Computed values

With PBEsol ΔSCF on r²SCAN geometries, we obtain for the (Cl$_{S}$ + H$_{i}$) complex in 2H-molybdenum disulfide (space group P6$_3$/mmc) (2H polytype, at the measured lattice, charge 0, atom: Cl with 2 Mo at 2.53 Å and 6 S at 2.85 to 3.26 Å, part of the defect) (remark: such values missed their lab check, which had only other elements) a Cl 2p XPS chemical shift vs. Cl on the S site (q = +1) of -1.80 eV. With r²SCAN ΔSCF, we obtain for the (Cl$_{O}$ + O$_{i}$) complex in sapphire (alumina) (charge +1, atom: Cl with 4 Al at 2.17 to 2.30 Å and 8 O at 2.65 to 2.80 Å, part of the defect) (remark: such values missed their lab check, which had only other elements) a Cl 2p XPS chemical shift vs. Cl on the O site (q = +1) of 0.02 eV, an initial-state component of the Cl 2p XPS chemical shift, referenced to chlorine substituting for oxygen in the +1 charge state of 0.06 eV and a final-state component of the Cl 2p CLS (vs. Cl_O with q = +1) of -0.04 eV.